Computed values

According to r2SCAN+rVV10 with HSE06 band edges, Te_Mo in tetragonal cadmium telluromolybdate in #113 has a zero-phonon transition energy for hole capture by the q = -2 defect of 2.20 eV, a reorganization energy for hole capture by the q = -2 defect of 0.56 eV, a ⟨ħω⟩ (h⁺ capture, initial q = -2) of 45 meV, a Huang–Rhys factor S (lower bound, hole capture, q = -2) of 12.6, a classical energy barrier for hole capture by multiphonon emission at charge -2 of 1.19 eV and an emission maximum assuming radiative hole capture by a center of charge -2 of 1.64 eV.